DFT results

the tetragonal (P42/nmc) phase of ZrO₂ doped with Er on 6.25% of cation sites, with 1.56% of the O sites vacant for charge compensation (clamped to the polar phase's (111) plane at 0% biaxial strain, in its own lowest orientation, one quasi-random Zr30Er2O63 cell) was studied in r²SCAN+rVV10 (remark: this method missed its lab check), where its tr(ε^S)/3 (static, relative) equals 40.7, its static permittivity normal to the film at fixed strain, with its fourfold axis at about 55° to the film's normal equals 39.6, its ε_min^S (static, smallest principal value) equals 20.4, its intermediate principal value of the clamped static dielectric tensor equals 50.3 and its ε_max^S (static, largest principal value) equals 51.4. Within r²SCAN+rVV10, a tetragonal BaTiO₃(001) film (space group P4mm) between two short-circuited RuO₂-terminated SrRuO₃(001) electrodes (21 cation planes thick, ending in BaO, cubic perovskite SrRuO3 strained to fit the film, abrupt single-domain model) (remark: not checked against measurements; sensitive to spin; a band edge is near the Fermi level in r2SCAN+rVV10, so carriers may spill into the film) is found to have an out-of-plane electric field in the film (negative when opposite to the polarization) of -2.1 MV/cm.